Calculated properties

a-InGaZnO4 (6.9 OH/nm²), reaction O-H* + GaCl3 → O-GaCl2* + HCl (first ligand exchange), cell area 1.16 nm² by rev-vdW-DF2//r²SCAN+rVV10 (remark: r2SCAN+rVV10 missed its lab check on barriers; one patch of a glass that a learned potential made) -> barrier height ΔE‡ referenced to the adsorbed reactant state 1.15 eV, TS energy relative to isolated reactants -0.86 eV, reverse activation barrier from an intermediate 0.28 eV, largest energy rise from any state to any later state along the reaction coordinate, including product desorption 1.30 eV
clean InP(111)A-2×2, reaction SiH4(g) → SiH3* + H* (dissociative adsorption; SiH3 goes to the P atom and H to the In atom) at two bonded surface atoms (bare In and bare P), 1.80 nm² cell by ωB97M-V//r²SCAN+rVV10 (remark: r2SCAN+rVV10 missed its lab check on barriers) -> forward reaction barrier from the adsorbed state 1.21 eV, E_TS relative to separated reactants 0.93 eV, barrier for the reverse reaction 1.04 eV, overall reaction barrier, maximum energy rise from any state to a subsequent state 1.21 eV
Si(100)-(2×1), with one H on each dimer atom, etch step I(g) → I (on its neighbour Si and a further Si), with the surface's Si-Si parted (the first reaction of I• near the Si-Si back bond of (*Si)2(*SiH)SiI), 1.18 nm² cell by r²SCAN+rVV10 (remark: this method missed its lab check on barriers; a barrierless path may exist; a lower path may exist; another bond may react more easily; semilocal DFT tends to lower or remove radicals' barriers; the gas has taken charge in one state, which semilocal DFT tends to put too low; the saddle may be that of another motion) -> intrinsic barrier from the adsorbed state 0.31 eV
amorphous SiO2 with 4.1 F per nm², ligand transfer F* + SiCl3(CH3) → Cl* + SiFCl2(CH3), which hands Cl to a top Si atom (originally bonded to 3 O and 1 F), 1.45 nm² cell by HSE06-D3(BJ)//r²SCAN+rVV10 (remark: r2SCAN+rVV10 missed its lab check on barriers; one patch of a glass that a learned potential made; the surface is metastable, as it has a lower form) -> intrinsic barrier from the adsorbed state 2.02 eV, transition state energy with respect to the separated reactants 1.42 eV, reverse activation energy from the adsorbed products 1.65 eV, maximum energy climb along the path through desorption, from any state to a later one 2.02 eV
(0001) face of β-Si3N4 bearing 6.0 NH2 and 6.0 NH per 100 Å², reaction N-SiBr3* + NH3 → N-SiBr2(NH2)* + HBr (co-reactant's ligand exchange; following N-H* + SiBr4 → N-SiBr3* + HBr; the grafted Si is bonded to one NH of the surface), cell area 1.50 nm² by HSE06-D3(BJ)//r²SCAN+rVV10 (remark: r2SCAN+rVV10 missed its lab check on barriers) -> barrier height ΔE‡ referenced to the adsorbed reactant state 0.57 eV, TS energy relative to isolated reactants 0.17 eV, reverse activation barrier from an intermediate 0.46 eV, largest energy rise from any state to any later state along the reaction coordinate, including product desorption 0.74 eV
Si0.5Ge0.5(100)(2×1) with one Cl per dimer atom, etch step (*GeCl)(*Si)2SiCl + H(g) → (*Si)2SiHCl + *GeCl• (H• breaking the Si-Ge dimer bond, from the Si side), initial-state d(Si–Cl) = 2.05 Å, d(Si–Si) = 2.35, 2.36 Å, d(Si–Ge) = 2.47 Å, 1.22 nm² surface cell by r²SCAN+rVV10 (remark: this method missed its lab check on barriers; no saddle was found; one random arrangement of the alloy; semilocal DFT tends to lower or remove radicals' barriers) -> E_TS − E_IS 0.00 eV
amorphous HfSiO4, reaction Si-O + H2S → Si-SH + H-O of one molecule with one Si-O bond, at the bond with the lowest transition state found by PBE0-D3(BJ) on r²SCAN+rVV10 geometries (remark: barely checked against measurements; a learned potential made the glass; probably about 0.2 eV too low, to judge by coupled cluster on molecules; the search is unsure in glasses with a metal; the molecule may have easier ways to react; the attacked bond doesn't fully break; a higher saddle may lie on the way; includes the molecule's move from another atom, where it may react more easily) -> activation energy E_a from the lowest-energy pre-reaction state at the bond 0.60 eV
monoclinic ZrO2(-111) surface, hydroxylated to 2.3 terminal OH nm⁻² and 2.3 bridging OH nm⁻², with 2.3 H2O nm⁻², reaction O-H* + Ti(OiPr)4 → O-Ti(OiPr)3* + iPrOH (first ligand exchange), 1.33 nm² supercell by HSE06-D3(BJ)//r²SCAN+rVV10 (remark: r2SCAN+rVV10 missed its lab check on barriers) -> forward reaction barrier from the adsorbed state 0.79 eV, E_TS relative to separated reactants -1.93 eV, reverse activation energy from the adsorbed products 0.09 eV
otherwise clean AlAs(110) surface, reaction C2H5* + H* → C2H6(g) (recombinative desorption) at two bonded surface atoms (Al-C2H5 and As-H), 1.36 nm² supercell by rev-vdW-DF2//r²SCAN+rVV10 (remark: r2SCAN+rVV10 missed its lab check on barriers; a higher saddle may lie on the way) -> activation barrier 1.20 eV, reverse activation energy from the adsorbed products 1.52 eV
hydrogenated amorphous silicon, with 10% H (modelled as H12Si108), reaction Si-Si + HCl → Si-Cl + H-Si of one molecule with one Si-Si bond, at one 2.33 Å bond picked for a low transition state, with the attacked Si bonded to 4 Si, and the leaving Si to 4 Si at angles of 89°, 111° and 134° to the bond by r²SCAN on r²SCAN+rVV10 geometries (remark: barely checked against measurements; a learned potential made the glass; other bonds change too; probably about 0.2 eV too low, to judge by coupled cluster on molecules) -> activation energy E_a from the lowest-energy pre-reaction state at the bond 0.61 eV
F-terminated Ge(100)-(2×1) (one F per dimer atom), etch step (*Ge)2(*GeF)GeF + H2O(g) → (*Ge)2GeF(OH) + *GeHF (H2O breaking the Ge-Ge dimer bond), cell area 1.28 nm² by RPBE//r²SCAN+rVV10 (remark: r2SCAN+rVV10 missed its lab check on barriers) -> ΔE‡ relative to the adsorbed reactants 0.85 eV, TS energy relative to isolated reactants 0.68 eV, reverse activation barrier 0.61 eV
3C-SiC(001)-2×1, otherwise covered with H, reaction SiHCl3(g) → SiCl3* + H* (dissociative adsorption) at the two atoms of one dimer (bare Si and bare Si), 1.52 nm² supercell by RPBE//r²SCAN+rVV10 (remark: r2SCAN+rVV10 missed its lab check on barriers) -> forward reaction barrier from the adsorbed state 0.42 eV, E_TS relative to separated reactants 0.71 eV, barrier for the reverse reaction 2.46 eV, overall reaction barrier, maximum energy rise from any state to a subsequent state 0.71 eV
sixfold-coordinated site on GaF3(01-12), ligand transfer F* + SiCl2(CH3)2 → Cl* + SiFCl(CH3)2, which hands Cl to a top Ga atom (originally bonded to 6 F), 2.01 nm² supercell by RPBE//r²SCAN+rVV10 (remark: r2SCAN+rVV10 missed its lab check on barriers; a barrierless path may exist; a lower path may exist; the barrier may be largely the molecule's release from another site; the saddle may be that of another motion) -> intrinsic barrier from the adsorbed state 0.57 eV, transition state energy with respect to the separated reactants 0.70 eV, reverse activation energy from the adsorbed products 1.28 eV, maximum energy climb along the path through desorption, from any state to a later one 0.70 eV
amorphous Si2N2O with surface concentrations [NH2] = 1.7 nm⁻², [OH] = 3.4 nm⁻² and [NH] = 3.4 nm⁻², etch step (*O)SiF3 + H2O(g) → *OH + SiF3(OH)(g) (H2O breaking the last Si-O back bond; once the site has reacted with 2 HF; the site also has a dative bond to *NH2), at the Si that loses its 1.77 Å bond, starting from F at 1.64, 1.64, 1.67 Å, N at 1.74 Å and O at 1.77 Å, 1.18 nm² surface cell by rev-vdW-DF2//r²SCAN+rVV10 (remark: r2SCAN+rVV10 missed its lab check on barriers; a higher saddle may lie on the way; its edge-sharing tetrahedra may be unusually reactive; one patch of a glass that a learned potential made; one site of one small amorphous model; other bonds change too; the reference surface relaxed to a lower form; the surface is metastable, as it has a lower form) -> ΔE‡ relative to the adsorbed reactants 1.62 eV, TS energy relative to isolated reactants 1.10 eV, reverse activation energy from an intermediate 1.79 eV
hydroxylated rutile SnO2(110), with 4.7 terminal OH and 4.7 bridging OH per nm², etch step *Sn + *OH + HF(g) + HF(g) → *Sn-F + HF(g) + H2O(g) (HF turning OH into H2O, with a second HF as the proton's relay), cell area 1.29 nm² by rev-vdW-DF2//r²SCAN+rVV10 (remark: not checked against measurements; sensitive to the slab's thickness) -> ΔE‡ relative to the adsorbed reactants 0.77 eV, TS energy relative to isolated reactants -0.37 eV, reverse activation energy relative to the adsorbed products 0.92 eV, overall activation barrier including desorption (largest uphill energy difference from any state to a later one) 1.11 eV
otherwise bare β2(2×4)-reconstructed GaAs(001) surface, reaction PH2* + H* → PH* + H2(g) (elimination from an adsorbed fragment; the group's H leaves with the other site's H) at a threefold atom at the trench's edge and the dimer atom that it bears (Ga-PH2 and As-H), 2.55 nm² supercell by HSE06-D3(BJ)//r²SCAN+rVV10 (remark: not checked against measurements) -> activation barrier 2.38 eV
amorphous Al2O3 with a surface F coverage of 7.2 nm⁻², etch step *AlF2 + HF(g) → *AlF2-F + H (on 1 O) (HF splitting its H-F bond), Al site, starting bond distances to F/F/O/O = 1.65/1.72/1.79/1.82 Å, 1.11 nm² cell by RPBE//r²SCAN+rVV10 (remark: not checked against measurements; a higher saddle may lie on the way; a lower path may exist; one patch of a glass that a learned potential made; one site of one small amorphous model; the surface is metastable, as it has a lower form) -> ΔE‡ relative to the adsorbed reactants 1.07 eV, TS energy relative to isolated reactants 0.45 eV, reverse activation barrier 0.96 eV
otherwise hydrogen-passivated GaN(0001) with an in-plane strain of −1.5%, reaction NH3(g) + CH3* → NH2* + CH4(g) (exchange with a surface group; the molecule's H atom bonds to the surface group's C atom, and the rest of the molecule stays on the surface) at a surface Ga atom, H coverage of 3/4 monolayer, adjacent Ga-H group, surface supercell of 1.02 nm² by HSE06-D3(BJ)//r²SCAN+rVV10 (remark: not checked against measurements) -> forward reaction barrier from the adsorbed state 1.58 eV, E_TS relative to separated reactants -0.38 eV, reverse activation energy from the adsorbed products 0.23 eV
clean InN(0001) 2x2, In adatom model, reaction SiH2Cl2(g) → SiH2Cl* + Cl* (dissociative adsorption; SiH2Cl goes to the In adatom and Cl to the In rest atom) at an adatom and the nearest rest atom (bare In and bare In), 1.30 nm² supercell by HSE06-D3(BJ)//r²SCAN+rVV10 (remark: r2SCAN+rVV10 missed its lab check on barriers; a lower path may exist; the path was followed in a higher electronic state) -> forward reaction barrier from the adsorbed state 0.53 eV, E_TS relative to separated reactants -0.24 eV, overall reaction barrier, maximum energy rise from any state to a subsequent state 0.53 eV
bare Cu(100) facet, reaction NH3 → NH2* + H* (dissociative adsorption), 1.01 nm² supercell by RPBE//r²SCAN+rVV10 (remark: r2SCAN+rVV10 missed its lab check on barriers) -> forward reaction barrier from the adsorbed state 1.59 eV, E_TS relative to separated reactants 1.29 eV, barrier for the reverse reaction 1.02 eV
clean AlN(10-10), reaction NH3(g) → NH2* + H* (dissociative adsorption; NH2 goes to the Al atom and H to the N atom) at two top atoms that face each other across a trough (bare Al and bare N), 1.23 nm² cell by ωB97M-V//r²SCAN+rVV10 (remark: r2SCAN+rVV10 missed its lab check on barriers) -> forward reaction barrier from the adsorbed state 0.24 eV, E_TS relative to separated reactants -1.65 eV, barrier for the reverse reaction 0.41 eV
clean monoclinic HfO2(-111) surface, etch step *HfCl + HCl(g) → *HfCl-Cl + H (on 1 O), where Cl is shared with Hf (HCl splitting its H-Cl bond; once the site has reacted with 1 HCl), 1.31 nm² supercell by RPBE//r²SCAN+rVV10 (remark: not checked against measurements; a higher saddle may lie on the way; a lower path may exist; the saddle covers only a later part of the step) -> E_TS − E_IS 0.72 eV, transition state energy with respect to the separated reactants 0.20 eV
otherwise bare β2(2×4)-reconstructed InAs(001) surface, reaction AsH2C(CH3)3(g) + CH3* → AsHC(CH3)3* + CH4(g) (exchange with a surface group; the molecule's H atom bonds to the surface group's C atom, and the rest of the molecule stays on the surface) at a surface In atom at the trench's edge, neighbouring As atom carrying H, lateral cell area 2.96 nm² by rev-vdW-DF2//r²SCAN+rVV10 (remark: not checked against measurements) -> forward reaction barrier from the adsorbed state 1.24 eV, E_TS relative to separated reactants 0.47 eV, reverse activation energy from the adsorbed products 1.43 eV
Ru(10-10) whose terrace holds 1.1 Br atoms per nm², etch step *Ru + *Br → RuBr(g) (the Ru is an adatom, and takes Br from the terrace), 0.92 nm² supercell by rev-vdW-DF2//r²SCAN+rVV10 (remark: not checked against measurements; another form of the site takes a further ligand with no barrier; its electronic state is in doubt; r2SCAN+rVV10's magnetism here may be an artefact) -> activation barrier 0.41 eV, reverse activation energy from the adsorbed products 0.49 eV